First-principles data

When ScZn<sub>2</sub>In [Cmcm] is calculated with r2SCAN meta-GGA, the resistivity times mean free path along worst axis is 14.8 ×10⁻¹⁶ Ω m².
We ran r2SCAN meta-GGA on TbRhSi<sub>3</sub> [I4mm] and found that its resistivity times mean free path along worst axis is 19.4 ×10⁻¹⁶ Ω m².
We ran r2SCAN meta-GGA on Ba<sub>3</sub>In<sub>2</sub>Ge<sub>3</sub> [Cmcm] and found that its resistivity times mean free path along worst axis is 138 ×10⁻¹⁶ Ω m².
When AgSnNb2S4 [P-3m1] is calculated with r2SCAN meta-GGA, the resistivity times mean free path along worst axis is 94.1 ×10⁻¹⁶ Ω m².
We ran r2SCAN meta-GGA on CuZnSe<sub>2</sub> [P3m1] and found that its resistivity times mean free path along worst axis is 32.1 ×10⁻¹⁶ Ω m².
When HfNiPtCu [I-4m2] is calculated with r2SCAN meta-GGA, the resistivity times mean free path along worst axis is 17.3 ×10⁻¹⁶ Ω m².
When Ir<sub>2</sub>AuZn<sub>8</sub> [Cmmm] is calculated with r2SCAN meta-GGA, the resistivity times mean free path along worst axis is 19.6 ×10⁻¹⁶ Ω m².
When LaMn<sub>2</sub>P<sub>2</sub> [I4/mmm] is calculated with r2SCAN meta-GGA, the resistivity times mean free path along worst axis is 49.5 ×10⁻¹⁶ Ω m².